Calculated properties

## gas-phase reaction SiCl3N(C(CH3)(NCH(CH3)2))(CH(CH3)2) → CH3CH(CH3)NC(CH3)NC(CH3)CH3 + SiHCl3
r2SCAN-D4//PBE0-D3(BJ) results
remark: not checked against measurements
enthalpy change for the reaction at 298 K: 161.4 kJ mol⁻¹

## amorphous 3:1:1 indium-gallium-zinc oxide, O atom (bonded to 2 In and 1 Ga at 1.87 to 2.41 Å), sample 3, generated by quenching, no defect introduced
r²SCAN results
remark: such values missed their lab check; a learned potential made the glass
electric quadrupole coupling constant C_Q of the O-17 nucleus: 4.02 MHz
EFG asymmetry parameter η: 0.76